First-principles data

Formula	Case	Method	Remark	Result
bare silicon (001) surface with a 2×1 reconstruction	band of the Si-H stretch of SiH2 bonded to Cl and Si (2 modes per cell) at the reacting site after the step SiH3Cl(g) → SiH2Cl* + H* (at the two atoms of one dimer (bare Si and bare Si)), 2.4 nm² cell	PBEsol	not checked against measurements; the product may have lower forms; rough, from few k-points	in-plane IR intensity per cell (x + y) 180 km/mol
α-cristobalite SiO2(101) with 4.9 single silanols per nm²	band of the antisymmetric N-C stretch of CH3 bonded to N (mixed with the rock of CH3 bonded to N; bend of OH bonded to Si; the lower in wavenumber of 2 such; one mode per cell) at the reacting site before the step O-Hf(C5H5)(NMe2)2* → O-HfH(C5H5)(NMe2)* + MeN=CH2 (earlier: HfCp(NMe2)3 binds at O-H and loses NMe2 as HNMe2), 1.6 nm² cell	r2SCAN+rVV10	not checked against measurements	infrared band strength per cell for out-of-plane polarisation 4.5 km/mol